Calculated properties

elementary step IrF<sub>6</sub>* → IrF<sub>5</sub>* + F* over Al/Ir-terminated IrAl(110) with 3.9 Al adatoms per nm², 1.02 nm² cell
functional: RPBE//rev-vdW-DF2
remark: only an estimate, as no saddle converged; the top lies below the separated reactants or products
transition-state energy relative to the gas-phase reactant: -6.86 eV

hydrogen-terminated silicon (110) with one Si-H bond per top-layer atom, etch step (*Si)(*SiH)SiH2 → the surface without it + SiH2(g) (SiH2 leaving; once the site has reacted with 1 H2), 1.25 nm² cell
functional: HSE06-D3(BJ)//r2SCAN+rVV10
remark: r2SCAN+rVV10 missed its lab check on desorption
rxn energy (to sep. products): 3.55 eV

P vacancy near the interface of Al<sub>2</sub>O<sub>3</sub> on InP(001) with In surface termination, 8.0 Å into the InP from interface 1, the upper cation-terminated (001) face of InP against Al2O3, at a site bonded to 4 In
functional: HISS
remark: one site in one model; the same calculation in HSE06 missed its lab check
E<sub>t</sub> − E<sub>v</sub> (+1/-1), InP: 1.31 eV

MFM capacitor of tetragonal (P4mm) KNbO<sub>3</sub> (001) with its Ir-terminated IrAl(001) top and bottom electrodes shorted, 16 cation planes thick, ending in NbO2 below and KO above, CsCl-type IrAl strained to fit the film, abrupt single-domain model, polarized toward the top interface, reached by spontaneous reversal from the opposite polarity, planes counted from the interface that the polarization points away from
functional: r2SCAN+rVV10
remark: not checked against measurements; the electrode is strained by up to 6.1%
layer-resolved out-of-plane cation–anion polar shift (cation layer 7): 0.14 angstrom
layer-resolved out-of-plane cation–anion polar shift (cation layer 8): 0.09 angstrom
layer-resolved out-of-plane cation–anion polar shift (cation layer 9): 0.14 angstrom
layer-resolved out-of-plane cation–anion polar shift (cation layer 10): 0.09 angstrom
layer-resolved out-of-plane cation–anion polar shift (cation layer 11): 0.14 angstrom
layer-resolved out-of-plane cation–anion polar shift (cation layer 12): 0.08 angstrom

Cu in Fm-3m, Ni-N pair (Ni on Cu's site and interstitial N), 108-site supercell, 4.04 Å apart, sharing 1 host neighbour, N beside 6 Cu
functional: DFT-r2SCAN
μ(Ni): 0.00 Bohr magnetons
μ(N): 0.00 Bohr magnetons

the reaction N2H4* → 2 NH2* on Mo(321) precovered with 2.4 (Cp) per nm², 1.67 nm² cell
functional: rev-vdW-DF2
remark: the layer has a lower arrangement that the search missed
stretched N–N distance of the dissociating bond in the transition state: 1.82 angstrom
magnitude of the TS imaginary frequency with the slab atoms held fixed: 550 1/cm
Bader charge on the adsorbate in the transition state (net): -0.31 e
ΔZPE‡ (forward): -0.10 eV

bare Al(111) surface, ordered monolayer of the amine C10H6F17N (R-NH2 → RNH2*, R = 1H,1H,2H,2H-perfluorodecyl), 2.42 molecules per nm², 1 per cell
functional: optB88-vdW on rev-vdW-DF2 geometries
remark: not checked against measurements; a thicker slab binds a little more weakly
ΔE<sub>rxn</sub> per molecule (vs uncoated surface + gas, negative if favourable): -1.92 eV

nitrogen vacancy with an added hydrogen atom near the interface of Si<sub>3</sub>N<sub>4</sub> deposited on the polar faces of GaN, 1.4 Å into the GaN from interface 1, the Ga face, (0001), of GaN against Si3N4
functional: DFT-r2SCAN
remark: one site in one model; shallow levels aren't counted; the passivant doesn't stay bonded at the defect; the defect moves or rebonds away from this site; a charge that is stable in HSE06 wasn't tried in r2SCAN; its depth differs with its charge
most stable defect charge state with the Fermi energy at the valence-band maximum of GaN: 2 e
charge state with the lowest formation energy for E<sub>F</sub> at the CBM of GaN: 0.00 e

the reaction Rh(CH2CHCHCH2)(Cp)* → Rh(CH2CHCHCH)(Cp)* + H* on Rh(100)
functional: RPBE//rev-vdW-DF2
remark: an adsorbate's ring lies on the surface, and has nearly left its metal; it probably has a faster way to split
forward activation barrier from the adsorbed reactant: 0.61 eV

CH<sub>3</sub>C(CH<sub>2</sub>)CH<sub>3</sub> adsorbed on the Al-terminated NiAl(100) surface
functional: RPBE//rev-vdW-DF2
remark: the same calculation in rev-vdW-DF2 missed its lab check on binding energies
G<sub>ads</sub> (harmonic), 10 Pa, 200 °C: 0.60 eV
G<sub>ads</sub> (harmonic), 10 Pa, 300 °C: 0.87 eV
G<sub>ads</sub> (harmonic), 10 Pa, 400 °C: 1.13 eV

bilayer of PtSSe (S-Pt-Se from the bottom) on PtSSe (Se-Pt-S from the bottom) in AcB CaB stacking, sites lettered from the bottom, anions in capitals
functional: rev-vdW-DF2 with spin-orbit coupling
remark: not checked against measurements
valence band maximum with respect to the top-side vacuum level, at 0.25 of the Γ→K distance: -5.156 eV
share of the VBM partial charge density in layer 1 from the bottom: 45 %
share of the VBM partial charge density in layer 2 from the bottom: 55 %
vacuum-aligned CBM (top-side vacuum, 0.50 of the way from Γ to M): -4.577 eV
wavefunction weight on layer 1 from the bottom at the conduction band edge E<sub>c</sub>: 64 %
wavefunction weight on layer 2 from the bottom at the conduction band edge E<sub>c</sub>: 36 %

Si_Hf substitutional defect in amorphous Hf<sub>41</sub>Si<sub>11</sub>N<sub>48</sub>, mean over sites
functional: PBEsol on r2SCAN geometries
remark: not checked against measurements; a learned potential made the glass; some hops don't start from their lowest state; only 2 sites gave a value; sites were chosen for an easy hop of the host's atom
E<sub>bind</sub> to an adjacent Hf vacancy (> 0 for attraction): 0.11 eV
vacancy-hop activation energy relative to Hf self-diffusion (migration barrier difference minus binding energy): -1.01 eV

Ti2N in P42/mnm, Na migration by the vacancy mechanism, on Ti's site, paired with a vacancy of Ti, rich limits set by the pure elements or spontaneous vacancies, ignoring other compounds
functional: PBEsol on r2SCAN geometries
remark: the same calculation in r2SCAN missed its lab check; diffusion in real samples may be far faster
activation energy of diffusion with equilibrium vacancies, Ti-rich: 6.11 eV
activation energy of diffusion with equilibrium vacancies, N-rich: 3.90 eV

insertion AlF<sub>3</sub>(g) + GeH<sub>2</sub>(g) → Al(GeH<sub>2</sub>F)F<sub>2</sub>(g)
functional: ωB97X-D3(BJ)
Al–F interatomic distance for the bond that reacts in the first reactant: 1.64 angstrom
MBO of the reacting Al–F bond in reactant 1: 1.15
Hirshfeld charge of Al in the first reactant: 0.86 e

pristine (1-102) face of the α polymorph of Al<sub>2</sub>O<sub>3</sub>, ordered monolayer of the sulfonic acid C12H26O3S (R-SO3H → RSO3* + H*, R = dodecyl, H* on a surface anion)
functional: optB88-vdW on rev-vdW-DF2 geometries
remark: not checked against measurements; a small difference, which magnifies errors
grafting energy per additional molecule between grafting densities of 2.74 and 4.11 nm⁻² (negative = favourable): -5.0 eV

amorphous Al2O3 on amorphous InGa3Zn2O8, Al atom (bonded to 4 O at 1.77 to 2.01 Å and 1 N at 2.01 Å; bonded to the added N; 0.1 Å into the amorphous InGa3Zn2O8 from the interface) at N on O's site with added H (charge 0; 1.0 Å into the amorphous InGa3Zn2O8 from the interface) in a stack
functional: r2SCAN ΔSCF on HSE06 geometries
remark: atoms' shifts narrowly missed their lab check; one small model of the interface; the frozen core made Al's shifts 12% off in test molecules; includes this model's interface dipole
ΔBE(Al 2p) vs. the interior mean of defect-free amorphous Al<sub>2</sub>O<sub>3</sub>: -0.10 eV

interstitial hydrogen in amorphous indium gallium magnesium oxide (In:Ga:Mg = 1:1:1)
functional: DFT-r2SCAN
remark: a learned potential made the glass; the activation energy is too high, to judge by measurements on In-Ga-Zn oxides
inter-sample standard deviation of the long-range activation barrier for migration from the deepest site, charge state +1: 0.29 eV

gaseous CrCl, name: chromium monochloride
functional: binary-encounter-Bethe (BEB) theory on G0W0 levels//ωB97X-D3(BJ)
remark: not checked against measurements
electron-impact TICS at 10 eV: 0.248 Å²
electron-impact TICS at 12 eV: 1.00 Å²
electron-impact TICS at 15 eV: 2.46 Å²
electron-impact TICS at 20 eV: 4.32 Å²
electron-impact TICS at 30 eV: 6.56 Å²
electron-impact TICS at 50 eV: 8.20 Å²

hydroxylated α-cristobalite SiO<sub>2</sub>(101) (single silanols, 4.9 OH/nm²), band of the skeletal bend at C bonded to three C and Ru (the 3rd highest in wavenumber of 4 such; 2 modes per cell) at the reacting site after the step O-H* + Ru(EtCp)(dmpd) → O-Ru(dmpd)* + EtCpH (dmpd = 2,4-dimethylpentadienyl), 1.6 nm² cell
functional: DFT-PBEsol
remark: not checked against measurements; the product may have lower forms; rough, from few k-points
sum of the two in-plane components of the infrared intensity per cell: 4.8 km/mol

elementary step SiClF* → SiF* + Cl* on the Si-terminated ZrSi<sub>2</sub>(021) surface, axes c < a < b
functional: harmonic transition-state theory on RPBE//rev-vdW-DF2
remark: the barrier may be too low, as DFT didn't follow the whole path; the saddle is mainly another motion than the bond's breaking
log10 of the forward rate constant in s⁻¹ at 200 °C: 8.3
log10 of the forward rate constant in s⁻¹ at 300 °C: 9.0
log10 of the forward rate constant in s⁻¹ at 400 °C: 9.4
base-10 logarithm of the per-site reverse rate constant in s⁻¹ at 300 °C and unit coverages: 3.9

amorphous In-Ga-Zn-O (In:Ga:Zn = 1:3:6), O atom (neighbours Zn at 1.90 Å (which has 4 O), Zn at 1.93 Å (3 O), Zn at 1.98 Å (2 O); 2.61 Å from the defect) at an O vacancy with one H 2.9 Å away (charge -1; as H on metal; the missing O was bonded to 1 Ga and 3 Zn; the metals nearest to the vacant site are Zn at 1.7 Å, Ga at 1.7 Å, Zn at 1.7 Å, Zn at 2.6 Å and Zn at 2.9 Å)
functional: HSE06 on r2SCAN geometries
remark: such values missed their lab check; a learned potential made the glass; metals trap two of the electrons, and in HSE06 such forms are almost never as stable as charge +1
nuclear quadrupole coupling constant C_Q of ¹⁷O: 2.55 MHz
quadrupolar asymmetry: 0.72

amorphous Ga-Zn oxide (Ga:Zn = 1:2), O atom (bonded to 2 Ga and 1 Zn; 1.85 Å from the defect) at interstitial H (charge +1; as a hydroxyl; nearest metals Zn at 2.4 Å, Zn at 2.5 Å, Ga at 2.6 Å, Zn at 2.7 Å and Ga at 3.4 Å)
functional: LAK on r2SCAN geometries
remark: such values missed their lab check; a learned potential made the glass; includes a lasting rearrangement of the glass
nuclear quadrupole coupling constant C_Q of ¹⁷O: 4.65 MHz

reaction Rh(CO)* → Rh* + CO* on Si-terminated MnP-type RhSi(011) (axes b < a < c) precovered with 15.2 Si per nm², 1.58 nm² cell
functional: harmonic transition-state theory on r2SCAN+rVV10//rev-vdW-DF2
remark: the same calculation in rev-vdW-DF2 missed its lab check on clean surfaces' barriers; the surface itself rearranges
log10 of the forward rate constant in s⁻¹ at 200 °C: -1.0
log10 of the forward rate constant in s⁻¹ at 300 °C: 1.3
log10 of the forward rate constant in s⁻¹ at 400 °C: 2.9

Al2SbAs in P-4m2, Na on Al's site, an ordered alloy
functional: DFT-HSE06
remark: may be too deep
ZPL (e⁻ capture at q = -1): 0.49 eV
lattice relaxation energy for electron capture by the -1 charge state: 0.23 eV
⟨ħω⟩ (e⁻ capture, initial q = -1): 34 meV
Huang–Rhys factor (lower bound) for electron capture in the -1 charge state: 6.9
classical electron capture barrier for charge state -1: 0.07 eV